{"compound": "reaction Ru(cymene)* → Ru* + cymene* on Ru(10-15)", "system": "cymene: p-cymene", "method": "rev-vdW-DF2", "remark": "this method puts whole depositions too far uphill", "reaction energy (each species adsorbed separately) [eV]": 0.21}